Calculated properties

Crystal; Case; Method; Result
w-GaN:(Be,O) with Be substituting 4.17% of cations and O substituting 4.17% of anions; 0 GPa, Ga46Be2N46O2 quasirandom supercell, single configuration; r2SCAN+rVV10; "mean Z*_⊥(O), perpendicular to c -2.47 e; mean transverse (Born) effective charge Z*_T of O for displacement and polarization along c -2.74 e"
w-AlN:(Be,O) with Be substituting 2.08% of cations and O substituting 2.08% of anions; 0 GPa, Al47BeN47O quasirandom supercell, single configuration; r2SCAN+rVV10; "mean Z*_⊥(O), perpendicular to c -2.20 e; mean transverse (Born) effective charge Z*_T of O for displacement and polarization along c -2.46 e"
wurtzite ZnO co-doped with Li (16.7% of cation sites) and Y (16.7% of cation sites); 0 GPa, Zn32Li8Y8O48 quasirandom supercell, single configuration; r2SCAN+rVV10; "mean Z*_⊥(O), perpendicular to c -2.10 e; mean transverse (Born) effective charge Z*_T of O for displacement and polarization along c -2.18 e"
wurtzite-structure Zn0.67Mg0.33O with 8.33% cation-site occupancy by aluminum and 4.17% charge-compensating metal-site vacancies; 0 GPa, Zn26Mg16Al4O48 quasirandom supercell, single configuration; r2SCAN+rVV10; "mean Z*_⊥(O), perpendicular to c -1.93 e; mean transverse (Born) effective charge Z*_T of O for displacement and polarization along c -1.99 e"
wurtzite Al0.75Sc0.25N with C on 4.17% of the anion sites and O on 4.17% of the anion sites; stress-free, one quasi-random Al36Sc12C2N44O2 cell; r2SCAN+rVV10; "mean Z*_⊥(O), perpendicular to c -2.35 e; mean transverse (Born) effective charge Z*_T of O for displacement and polarization along c -2.48 e; mean Z*_⊥(C), perpendicular to c -2.62 e; mean transverse (Born) effective charge Z*_T of C for displacement and polarization along c -3.60 e"
wurtzite Al0.83Sc0.17N:O with 12.5% anion-site substitution and 4.17% of cation sites vacant for charge compensation; 0 GPa, Al38Sc8N42O6 quasirandom supercell, single configuration; r2SCAN+rVV10; "mean Z*_⊥(O), perpendicular to c -2.14 e; mean transverse (Born) effective charge Z*_T of O for displacement and polarization along c -2.41 e"
wurtzite-structure Zn0.67Mg0.33O with 8.33% cation-site occupancy by indium and 4.17% charge-compensating metal-site vacancies; 0 GPa, Zn26Mg16In4O48 quasirandom supercell, single configuration; r2SCAN+rVV10; "mean Z*_⊥(O), perpendicular to c -1.97 e; mean transverse (Born) effective charge Z*_T of O for displacement and polarization along c -2.06 e"
wurtzite Al0.75Sc0.25N:O with 6.25% anion-site substitution and 2.08% of cation sites vacant for charge compensation; (0001) thin film under +3% biaxial strain, one quasirandom Al35Sc12N45O3 supercell; r2SCAN+rVV10; "mean Z*_⊥(O), perpendicular to c -2.07 e; mean transverse (Born) effective charge Z*_T of O for displacement and polarization along c -2.91 e"
wurtzite ZnO co-doped with Li (4.17% of cation sites) and In (4.17% of cation sites); 0 GPa, Zn44Li2In2O48 quasirandom supercell, single configuration; r2SCAN+rVV10; "mean Z*_⊥(O), perpendicular to c -2.08 e; mean transverse (Born) effective charge Z*_T of O for displacement and polarization along c -2.12 e"
Be-doped wurtzite Zn0.67Mg0.33O with Be on 16.7% of cation sites; 0 GPa, Zn24Mg16Be8O48 quasirandom supercell, single configuration; r2SCAN+rVV10; "mean Z*_⊥(O), perpendicular to c -1.94 e; mean transverse (Born) effective charge Z*_T of O for displacement and polarization along c -2.00 e"
wurtzite-structure Zn0.67Mg0.33O with 2.08% cation-site occupancy by titanium and 2.08% charge-compensating metal-site vacancies; 0 GPa, Zn30Mg16TiO48 quasirandom supercell, single configuration; r2SCAN+rVV10; "mean Z*_⊥(O), perpendicular to c -1.96 e; mean transverse (Born) effective charge Z*_T of O for displacement and polarization along c -2.03 e"